DFT results

orthorhombic Ir₆ZnAl₅(201) in Cmmm, #65
functional: RPBE
RPBE ΔE_ads(*H): -0.61 eV
ΔE_OH* (RPBE): -0.20 eV
energy of adsorption of H minus that of OH using the Hammer–Hansen–Nørskov revised PBE (RPBE) functional: -0.42 eV

tetragonal CuSbAs₂(112) in I4̄2d, #122
functional: RPBE
remark: relaxed again to a volume 12% larger than its try's
RPBE ΔE_ads(*H): -0.42 eV

Ir2Pd in P-3m1, (0001) surface, slab: large
functional: RPBE
RPBE ΔE_ads(*H): -0.22 eV
ΔE_OOH* (RPBE): 4.04 eV
energy of adsorption of H minus that of OOH using the Hammer–Hansen–Nørskov revised PBE (RPBE) functional: -4.26 eV

tetragonal CoZn₃(112) in I4/mmm, #139, slab: large
functional: RPBE
remark: relaxed again to a volume 9% larger than its try's
RPBE ΔE_ads(*H): -0.23 eV
ΔE_CH₃* (RPBE): 1.07 eV
energy of adsorption of H minus that of CH₃ using the Hammer–Hansen–Nørskov revised PBE (RPBE) functional: -1.30 eV

tetragonal Fe₁₀BeZn(001) in P4/mmm, #123, slab: large
functional: RPBE
RPBE ΔE_ads(*H): -0.25 eV
RPBE ΔE_ads(*N): -1.16 eV
DFT-RPBE ΔΔE_ads(H − N): 0.90 eV

TiPt6Sn in R-3m, (0001) surface, slab: large
functional: RPBE
RPBE ΔE_ads(*H): -0.24 eV
ΔE_CO* (RPBE): -1.00 eV
energy of adsorption of H minus that of CO using the Hammer–Hansen–Nørskov revised PBE (RPBE) functional: 0.77 eV

NiCuIn3 in P3m1, (11-20) surface, slab: large
functional: RPBE
remark: relaxed again to a volume 10% larger than its try's
RPBE ΔE_ads(*H): 0.06 eV
ΔE_CO* (RPBE): -1.00 eV
energy of adsorption of H minus that of CO using the Hammer–Hansen–Nørskov revised PBE (RPBE) functional: 1.06 eV

trigonal Ni₂Ga₃ in P3̄m1, #164
functional: RPBE
RPBE ΔE_ads(*H): -0.01 eV
ΔE_OH* (RPBE): 0.06 eV